Calculated properties

* an Al vacancy near the interface of pseudomorphic Al0.25Ga0.75N on GaN(0001), 6.1 Å into the Al0.25Ga0.75N from interface 2, the N face, (000-1), of GaN against Al0.25Ga0.75N, at a site bonded to 4 N: HISS (remark: one site in one model; a metastable level in HSE06; the defect moves or rebonds away from this site; the same calculation in HSE06 missed its lab check) Fermi level position above the GaN VBM where the stable charge state changes between +3 and +2 1.49 eV
* N vacancy near the heterointerface of Al0.5Ga0.5N grown pseudomorphically on GaN(0001), 6.1 Å into the Al0.5Ga0.5N from interface 1, the Ga face, (0001), of GaN against Al0.5Ga0.5N, at a site bonded to 2 Al + 2 Ga: TASK (remark: one site in one model; a metastable level in HSE06; the same calculation in HSE06 missed its lab check) Fermi level position above the GaN VBM where the stable charge state changes between +3 and +2 0.07 eV